* TiAl₂ (space group Cmmm, no. 65): DFT (r2SCAN) density of electronic states g(E) within roughly 0.4 eV on either side of the Fermi level 0.443 states/eV per atom
* CoNi₃H₄ (space group Pm3̄m, no. 221): DFT (r2SCAN) total magnetic moment per atom 0.15 μ_B/atom
* Pd₄Co₂Si₃ (space group Amm2, no. 38), (010)-oriented surface, thickness t = 15.5 Å: DFT-PBE total magnetic moment per atom 0.13 μ_B/atom
* Mg₂SnBr₆ (space group C2/m, no. 12), nanosheet, 1 monolayer: PBE+D3(BJ) mean nearest-neighbour (NN) spacing 2.717 Å, thickness excluding van der Waals radii 3.333 Å, cell length a 3.925 Å, lattice parameter b 21.08 Å
* Ru, film, in (101̄0) orientation,, ~12 Å thick, outermost Ru replaced by Fe: DFT-PBE E_vac − E_F 4.74 eV
* Zr2Ti3N5 (space group R-3m), neutral Ti vacancy (site 1 of 2), 40-atom cell: DFT-PBE density of electronic states g(E) within roughly 0.4 eV on either side of the Fermi level 0.364 states/eV per atom
* hexagonal La₂O₂S, (112̄0)-oriented surface, thickness t = 6.1 Å: PBE0@PBE computed bandgap energy 4.09 eV
* ordered Mg₀.₅Zn₀.₅O (space group P3m1, no. 156), Al_Zn (site 3 of 4), substitution level 1/12: DFT (r2SCAN) cell length a 3.259 Å, unit cell dimension c 20.55 Å, ⟨d_NN⟩ (dopant site, 4-fold coordination) 1.793 Å, relative variation of the volume per atom 0.055 %
* ordered AlAs₀.₄Sb₀.₆ (space group I4̄m2, no. 119): LAK (remark: doubtful: it includes the strain energy of another functional's geometry) formation enthalpy -0.33 eV/atom
* Au₃In (space group I4/mmm, no. 139), (100)-oriented surface, thickness t = 4.1 Å: PBE+D3(BJ) E_vac − E_F 4.36 eV
* ScNbSe₄ (space group P2/m, no. 10), nanosheet, 1 monolayer: PBE+D3(BJ) E_vac − E_F 5.61 eV
* GeSb₂Se₂Te₂ (space group R3m, no. 160): rev-vdW-DF2 computed largest spacing between adjacent energy levels near the Fermi level 0.419 eV, computed energy gap between occupied and unoccupied states 0.419 eV
* In₃PAsSb (space group Cm, no. 8), (010)-oriented surface, thickness t = 4.4 Å: PW91 electron affinity χ 3.56 eV
* PdNiGeSi (space group Pmm2, no. 25): DFT-PBEsol lowest Γ-point phonon frequency excluding acoustic modes (imaginary reported as negative) 108.5 cm^-1
* Zr4Ge3Sn (space group P3m1), Sb substituting for Ge (next to 3 Sn and 3 Zr), under +2.4% of biaxial strain in the (0001) plane (on the ordered crystal's own axes), 8.33% Sb: DFT (r2SCAN) density of electronic states g(E) within roughly 0.4 eV on either side of the Fermi level 0.642 states/eV per atom
* baddeleyite-type TaNO, (001)-oriented surface, thickness t = 10.1 Å: HSE06@PBE IP 7.61 eV
* NaH (space group Fm-3m), (110) surface, 6.8 Å film: DFT-PBEsol electron affinity χ 1.35 eV
* chalcopyrite AgInSe2 (space group I-42d), (110) surface, 8.6 Å film: PBE+D3 electron affinity χ 4.31 eV
* SnSeS (space group Imma, no. 74), (110)-oriented surface, thickness t = 10.6 Å: DFT (r2SCAN) mean nearest-neighbour (NN) spacing 2.571 Å, film thickness (nucleus to nucleus) 8.794 Å, min. internuclear distance 2.479 Å
* SnSe₂ (space group I4̄2d, no. 122): HSE06@PBE computed smallest direct gap 1.818 eV [lab value: SnSe2 (phase not stated): smallest direct gap 1.97 eV (single crystal, 77 K, allowed direct transitions, n-type, optical absorption)]
* ordered LiSbSe₁.₅S₀.₅ (space group Pm, no. 6): DFT-PBE avg. NN distance (S) 2.533 Å, avg. NN distance (Se) 2.583 Å
* Ta₂NbN₃ (space group Cm, no. 8), C_N (next to 1 Nb and 5 Ta), 16.7% C substitution: SCAN (remark: doubtful) density of electronic states g(E) within roughly 0.4 eV on either side of the Fermi level 0.268 states/eV per atom
* ordered Cd₀.₅Hg₀.₅S₀.₅Te₀.₅ (space group P3m1, no. 156), neutral Va_S, 36-atom cell, chemical potentials of the pure elements: PBE+D3(BJ) (remark: doubtful: it includes the strain energy of another functional's geometry) formation energy E_f 2.19 eV
* MoTaS₂Se₂ (space group P3m1, no. 156), P_S (next to 3 Ta), substitution level 1/8: DFT-PBE density of electronic states g(E) within roughly 0.4 eV on either side of the Fermi level 0.359 states/eV per atom